Calculated properties

Formula	Symmetry	System	Functional	Remark	Result
amorphous Ga-Zn-O with Ga:Zn = 2:1	-	O atom (bonded to 2 Ga and 2 Zn; 2.90 Å from the defect) at an O vacancy holding one H (charge -1; as H on metal; the missing O was bonded to 2 Ga and 1 Zn; nearest metals Ga at 1.4 Å, Zn at 1.8 Å, Ga at 2.2 Å, Ga at 3.1 Å and Ga at 3.2 Å)	LAK on r2SCAN geometries	such values missed their lab check; a learned potential made the glass; metals trap two of the electrons	C_Q(¹⁷O) -4.47 MHz
hydrogen interstitial (H_i) in the vicinity of the bixbyite In$_2$O$_3$(001)–amorphous Al$_2$O$_3$ interface	-	2.3 Å inside c-In$_2$O$_3$ (bixbyite) from interface #1, 1 O neighbours at charge +1, 2 In neighbours at charge -1	DFT-r2SCAN	one site in one model; one charge is only metastable; its depth differs with its charge; the same calculation in HSE06 missed its lab check	(+1/-1) charge-transition level measured from the valence-band top of bixbyite In$_2$O$_3$ 2.63 eV
ZnGaInO$_4$	-	lattice O atom given an initial recoil energy, layered, Ga/Zn ordered, cell edges b < a < c, bound to 1 Ga and 3 In, 182 atoms in the cell, 0 K, PKA direction some 3° off [$\bar{1}$00] (28° from the nearest bond direction), aimed 1.1 Å wide of the In atom 2.0 Å ahead, one 22.6 eV recoil trajectory	r2SCAN molecular dynamics	may be off, as a trajectory didn't conserve energy well	recoil atom kinetic energy after 2.73 fs 21.28 eV; recoil atom kinetic energy after 4.09 fs 19.07 eV; recoil atom kinetic energy after 5.49 fs 15.44 eV; recoil atom kinetic energy after 8.55 fs 9.83 eV; recoil atom kinetic energy after 12.28 fs 12.35 eV; recoil atom kinetic energy after 18.81 fs 9.06 eV
an extra Mo atom in amorphous MgSiO3	-	charge +3, Fermi level at mid-gap, mean over cells' lowest sites	PBEsol on r2SCAN geometries	not checked against measurements; a learned potential made the glass	solution energy with respect to elemental bulk Mo 3.35 eV; solution energy relative to an isolated Mo atom -3.77 eV
adsorbate-free Si(001)-(2×1) strained biaxially by +1.5% in the surface plane	-	reaction Ge2H6(g) → GeH3* + GeH3* (dissociative adsorption; the two halves go to facing atoms of two dimer rows) at whichever two nearby dimer atoms give the lowest path (bare Si and bare Si), cell cross-section 2.44 nm² parallel to the surface	transition-state theory on HSE06-D3(BJ)//r2SCAN+rVV10	r2SCAN+rVV10 missed its lab check on barriers; a barrierless path may exist; a spin crossing wasn't calculated; the path was followed in a higher electronic state	log10 k$_{ads}$→TS (k in s⁻¹) at 800 °C 9.9; log10 k$_{ads}$→TS (k in s⁻¹) at 1000 °C 10.4
bare Pd(111)	-	reaction MoCl5 → MoCl4* + Cl* (dissociative adsorption), 1.05 nm² cell	r2SCAN+rVV10	r2SCAN+rVV10's magnetism here may be an artefact	ZPE contribution to the surface reaction barrier E$_a$, referenced to the adsorbed reactant -0.01 eV; zero-point correction to E$_{TS}$, with the separated reactants as the zero of energy 0.00 eV; ZPE(adsorbed state before reaction) − ZPE(separated reactants) 0.01 eV; ZPE(product) − ZPE(separated reactants) 0.00 eV
amorphous SiO2 with 4.1 OH per nm²	-	band of the Si-O stretch of O bonded to Ru and Si (mixed with the Si-O stretch of OH bonded to Si; the lower in wavenumber of 2 such; one mode per cell) at the reacting site after the step O-H* + O-Ru(C5H5)* → (O)2Ru* + CpH (earlier: RuCp2 binds at O-H and loses Cp as CpH), 1.5 nm² cell	rev-vdW-DF2	one small patch, and a learned potential made the glass; the product may have lower forms	average length of the bonds undergoing the stretching vibration 1.632 angstrom
hafnon (HfSiO$_4$)	-	defect pair of a missing oxygen atom and a substitutional aluminum impurity at the silicon site (VO–AlSi), ground-state structure at each charge state q	DFT-HSE06	the pair may not be bound; not checked against measurements	lowest principal value of the defect elastic dipole, q = -1, Fermi energy at the valence-band maximum (expansion positive) -2.1 eV; intermediate principal double-force moment of the defect (elastic dipole, positive = expansive), charge -1, Fermi level at the top of the valence band 1.5 eV; largest principal value of the elastic dipole tensor in charge state -1 with the Fermi level at the VBM (positive for lattice expansion) 5.9 eV
silicon substituting for aluminum near the interface of amorphous Al$_2$O$_3$ on amorphous SiO$_2$	-	a-Al$_2$O$_3$ side, 0.1 Å from interface 2, site with 4 O nearest neighbors	DFT-r2SCAN	one site in one model; includes a wider rearrangement of the stack; not converged with the cell's size; the same calculation in HSE06 missed its lab check	effective electron correlation energy, U_eff, of the defect in charge state 0 -2.16 eV
In$_2$O$_3$ (amorphous)	-	O atom (bonded to 3 In; 3.41 Å from the defect) at interstitial H (charge -1; as H on metal; nearest metals In at 1.7 Å, In at 3.1 Å, In at 3.1 Å, In at 3.2 Å and In at 3.5 Å)	LAK on r2SCAN geometries	such values missed their lab check; a learned potential made the glass; usually not the lowest form at this charge; includes a lasting rearrangement of the glass	C_Q(¹⁷O) 4.32 MHz
amorphous Ga-Zn-O with Ga:Zn = 1:5	-	Ga atom (with a share of the trapped electrons; neighbours O at 1.87, 1.91 and 1.96 Å; nearest metal Zn at 2.48 Å; 4.16 Å from the defect) at interstitial H (charge -1; as a hydroxyl; nearest metals Zn at 2.4 Å, Zn at 2.5 Å, Zn at 2.5 Å, Zn at 2.6 Å and Ga at 2.8 Å)	HSE06 ΔSCF on r2SCAN geometries	not checked against measurements; a learned potential made the glass; metals trap two of the electrons, and in HSE06 such forms are almost never as stable as charge +1; includes a lasting rearrangement of the glass; without the cell's charged background, about 0.2 eV higher per unit of positive charge	Ga 2p core-level binding energy shift relative to the Ga average in the defect-free film -0.35 eV
RhAl	Pm-3m	dissolved Cu, rich limits set by the pure elements or spontaneous vacancies, ignoring other compounds	PBEsol on r2SCAN geometries	the same calculation in r2SCAN missed its lab check; this route is in doubt	equilibrium activation energy Q for diffusion via Rh vacancies in the Rh-rich limit, measured from its lowest-energy site 8.12 eV; Al-rich equilibrium activation enthalpy of diffusion via V_Rh, with its most stable site as the zero of energy 3.39 eV
tetragonal (P42/nmc) Hf$_{0.5}$Zr$_{0.5}$O$_2$:Eu with Eu at a cation-site fraction of 12.5% and compensating V_O at an O-site fraction of 3.12%	-	relaxed lattice parameters and positions (zero stress), one Hf$_{14}$Zr$_{14}$Eu$_4$O$_{62}$ SQS, no configurational averaging	DFT-HSE06	not checked against measurements; the tetragonal cell is distorted, and is tetragonal only on average; nearer to cubic than to tetragonal	smallest pseudocubic lattice constant 5.132 angstrom; intermediate pseudocubic lattice parameter 5.148 angstrom; longest pseudocubic lattice constant 5.148 angstrom
Al(MeCp) adsorbed on Al-terminated D023-ZrAl3(110)	-	-	rev-vdW-DF2	this method missed its lab check on binding energies	adsorption Gibbs free energy ΔG$_{ads}$(T, p) at T = 200 °C and p = 10 Pa, harmonic approximation -0.58 eV; adsorption Gibbs free energy ΔG$_{ads}$(T, p) at T = 300 °C and p = 10 Pa, harmonic approximation -0.32 eV; adsorption Gibbs free energy ΔG$_{ads}$(T, p) at T = 400 °C and p = 10 Pa, harmonic approximation -0.06 eV
Al(CH$_3$)$_2$Cl on Al$_3$Ta(110) with Al termination and an Cl precoverage of 8.6 per nm²	-	1.4 nm² of surface per periodic cell	rev-vdW-DF2	the surface itself rearranges; an adsorbed state may be short-lived; the layer has a lower arrangement that the search missed; may include a further rebuilding of the surface	shortest adsorbate-surface Al-Al bond length 2.62 angstrom; d$_{min}$(Al–Ta), adsorbate Al to surface Ta 2.90 angstrom; d$_{min}$(C–Al), adsorbate C to surface Al 2.14 angstrom; d$_{min}$(Cl–Al), adsorbate Cl to surface Al 2.37 angstrom; d$_{max}$(Al-C) within the adsorbate 2.27 angstrom; adsorbate Al–Cl bond length 2.39 angstrom
TiN	Fm$\bar{3}$m	gallium diffusing by the vacancy mechanism, substitutional on the N site, paired with a N vacancy, chemical potentials limited by the elemental phases or spontaneous vacancy formation, competing compounds neglected	RPBE on r2SCAN geometries	the same calculation in r2SCAN missed its lab check; diffusion in real samples may be far faster	diffusion activation energy at the equilibrium vacancy concentration under Ti-rich conditions 2.52 eV; diffusion activation energy at the equilibrium vacancy concentration under N-rich conditions 4.29 eV